DFT results

AlGa2InAs4 (space group Pmm2) by DD-r2SCANH => theoretical widest DOS gap near the Fermi level E_F 1.391 eV, theoretical HOMO-LUMO energy gap ΔE_HL 1.391 eV
LaTa2Fe3 (space group P4/mmm) by HSE06 => near-Fermi-level density of states (DOS, window half-width ≈ 0.2 eV) 0.524 states/eV per atom
CoFe4Zr5 (space group P4/mmm) by HSE06 (remark: doubtful: it includes the strain energy of another functional's geometry) => formation enthalpy -0.07 eV/atom
Ga4NAs2Sb (space group I-42m) by HSE12 => theoretical bandgap energy 1.30 eV
Al2ZnTi3 (space group P4/mmm), substitutional Pb on the Al site, 1 in every 18 substituted by r²SCAN => substitution energy 1.16 eV
TiHf3N4 (space group Cmmm), neutral N vacancy (next to 4 Hf and 2 Ti), 32-atom simulation cell by PBEsol => near-Fermi-level density of states (DOS, window half-width ≈ 0.4 eV) 0.359 states/eV per atom
InHg2RbTe4 (space group I222), neutral Rb vacancy, 32-atom simulation cell by r²SCAN (remark: doubtful: the moment doesn't fit the electron count, so bands are partly filled on this k-mesh) => total magnetization of the cell 0.747 Bohr magnetons, largest on-site spin moment 0.049 Bohr magnetons
Zn2Ag2MgSr (space group P-3m1), (11-20) facet, film 6.8 angstroms in thickness by PBEsol => work function 3.57 eV
Rh2Pd (space group I4/mmm), (100) surface, 8.1 Å film by SOGGA => theoretical bandgap energy 0.00 eV
Zr2FeAl3 (space group R-3m), Sc substituting for Zr, 1 in 8 by PBEsol => substitution energy 0.11 eV
LiSeAsS (space group Cm), Ge substituting for As, 1 in 8 by LDA (remark: doubtful: it includes the strain energy of another functional's geometry) => substitution energy -0.11 eV
Ho2O3 (space group P-3m1) by r2SCAN-L (remark: not the ground state) => largest on-site spin moment 3.835 Bohr magnetons
AlIr2Mo (space group P4/mmm) by MS-PBEl => near-Fermi-level density of states (DOS, window half-width ≈ 0.2 eV) 0.269 states/eV per atom, average band velocity magnitude at E_F 7.465 10⁵ m/s
NiIr2Ru3 (space group P3m1) by HSE06 => theoretical bandgap energy 0.00 eV
Ag4Ni4Mg (space group I4/mmm) by PBEsol => near-Fermi-level density of states (DOS, window half-width ≈ 0.4 eV) 1.097 states/eV per atom, near-E_F spin polarization -14.77 %, largest on-site spin moment 0.150 Bohr magnetons
VTa2NbC4 (space group R-3m), (11-20) surface, 4.6 Å film by PBEsol => near-Fermi-level density of states (DOS, window half-width ≈ 0.2 eV) 0.599 states/eV per atom